First-principles data

cubic Rb₄CdNp₃O₁₂ (space group Im3̄m) / r²SCAN+U / electrons per atom (filled shells, Rb 4p) 5.9 / band centre from the valence band top (filled shells, Rb 4p) -8.77 eV / electrons per atom (filled shells, Cd 4d) 9.9 / band centre from the valence band top (filled shells, Cd 4d) -6.87 eV / electrons per atom (filled shells, Np 6d) 1.7 / band centre from the valence band top (filled shells, Np 6d) -3.00 eV
Na2Sc2TiS6 (space group C2/m) / r²SCAN / electrons per atom (filled shells, Sc 3d) 1.6 / electrons per atom (filled shells, Ti 3d) 2.5 / electrons per atom (filled shells, S 3p) 4.8 / band centre from the valence band top (filled shells, S 3p) -2.25 eV
tetragonal Sc₃Rh₂Zn (space group P4/mmm) / r²SCAN / electrons per atom (filled shells, Sc 3d) 1.9 / band centre from the Fermi level (filled shells, Sc 3d) -2.31 eV / electrons per atom (filled shells, Rh 4d) 8.4 / band centre from the Fermi level (filled shells, Rh 4d) -2.93 eV / electrons per atom (filled shells, Zn 3d) 9.9 / band centre from the Fermi level (filled shells, Zn 3d) -7.29 eV
tetragonal AgAu₅ (space group P4/mmm) / r²SCAN / electrons per atom (filled shells, Ag 4d) 9.9 / band centre from the Fermi level (filled shells, Ag 4d) -4.65 eV / electrons per atom (filled shells, Au 5d) 9.8 / band centre from the Fermi level (filled shells, Au 5d) -4.30 eV
Y3Co4Ge13 (space group Pm-3n) / r²SCAN / electrons per atom (filled shells, Y 4d) 2.2 / band centre from the Fermi level (filled shells, Y 4d) -3.63 eV / electrons per atom (filled shells, Co 3d) 8.0 / band centre from the Fermi level (filled shells, Co 3d) -2.14 eV / electrons per atom (filled shells, Ge 4s) 1.5 / band centre from the Fermi level (filled shells, Ge 4s) -8.49 eV
monoclinic Y₅Re₂O₁₂ (space group C2/m) / r²SCAN / electrons per atom (filled shells, Y 4d) 1.2 / band centre from the valence band top (filled shells, Y 4d) -4.51 eV / electrons per atom (filled shells, Re 5d) 4.5 / band centre from the valence band top (filled shells, Re 5d) -5.13 eV / electrons per atom (filled shells, O 2p) 4.9 / band centre from the valence band top (filled shells, O 2p) -4.41 eV
monoclinic NaAl₂O₂(PO₄) (space group C2/c) / r²SCAN / electrons per atom (filled shells, Al 3p) 0.7 / band centre from the valence band top (filled shells, Al 3p) -4.18 eV / electrons per atom (filled shells, P 3p) 1.1 / band centre from the valence band top (filled shells, P 3p) -5.94 eV / electrons per atom (filled shells, O 2p) 5.1 / band centre from the valence band top (filled shells, O 2p) -2.99 eV
tetragonal ScNi₄Sn₆ (space group I4̄2m) / r²SCAN / electrons per atom (filled shells, Sn 5p) 2.8 / band centre from the Fermi level (filled shells, Sn 5p) -3.87 eV
triclinic Bi₂O(SO₄)₂ (space group P1̄) / r²SCAN / electrons per atom (filled shells, Bi 6s) 1.8 / band centre from the valence band top (filled shells, Bi 6s) -7.77 eV / electrons per atom (filled shells, Bi 6p) 1.2 / band centre from the valence band top (filled shells, Bi 6p) -4.02 eV / electrons per atom (filled shells, S 3p) 1.2 / band centre from the valence band top (filled shells, S 3p) -6.19 eV
rhombohedral Sc₃In₂ (space group R3̄m) / r²SCAN / electrons per atom (filled shells, Sc 3d) 1.8 / band centre from the Fermi level (filled shells, Sc 3d) -1.31 eV / electrons per atom (filled shells, In 5s) 1.2 / band centre from the Fermi level (filled shells, In 5s) -5.87 eV / electrons per atom (filled shells, In 5p) 2.6 / band centre from the Fermi level (filled shells, In 5p) -2.26 eV
cubic Cs₂KScAt₆ (space group Fm3̄m) / r²SCAN+rVV10 / electrons per atom (filled shells, Cs 5p) 6.0 / band centre from the valence band top (filled shells, Cs 5p) -8.08 eV / electrons per atom (filled shells, K 3p) 6.0 / band centre from the valence band top (filled shells, K 3p) -13.23 eV / electrons per atom (filled shells, Sc 3d) 1.6 / band centre from the valence band top (filled shells, Sc 3d) -1.81 eV
Ca5Si2N6 (space group C2/c) / r²SCAN / electrons per atom (filled shells, Si 3p) 1.1 / band centre from the valence band top (filled shells, Si 3p) -3.87 eV / electrons per atom (filled shells, N 2p) 4.7 / band centre from the valence band top (filled shells, N 2p) -2.16 eV
monoclinic C₃H₈Cl₄N₂O₂W (space group P2₁/c) / r²SCAN+rVV10 / electrons per atom (filled shells, N 2p) 3.6 / band centre from the valence band top (filled shells, N 2p) -4.79 eV / electrons per atom (filled shells, H 1s) 0.6 / band centre from the valence band top (filled shells, H 1s) -5.12 eV / electrons per atom (filled shells, W 5d) 3.4 / band centre from the valence band top (filled shells, W 5d) -4.42 eV
trigonal Fr₃Lu(PO₄)₂ (space group P3̄m1) / r²SCAN / electrons per atom (filled shells, O 2p) 5.1 / band centre from the valence band top (filled shells, O 2p) -2.29 eV
BiHgSbS4 (space group C2/m) / r²SCAN+rVV10 / electrons per atom (filled shells, Bi 6s) 2.0 / band centre from the valence band top (filled shells, Bi 6s) -9.93 eV / electrons per atom (filled shells, Bi 6p) 2.2 / electrons per atom (filled shells, Hg 5d) 9.9 / band centre from the valence band top (filled shells, Hg 5d) -6.63 eV / electrons per atom (filled shells, Sb 5s) 1.9
monoclinic Tl₂AgYBr₆ (space group P2₁/c) / r²SCAN+rVV10 / electrons per atom (filled shells, Tl 6s) 2.0 / band centre from the valence band top (filled shells, Tl 6s) -3.40 eV / electrons per atom (filled shells, Tl 6p) 0.8 / electrons per atom (filled shells, Ag 4d) 9.9 / band centre from the valence band top (filled shells, Ag 4d) -1.90 eV / electrons per atom (filled shells, Y 4d) 1.7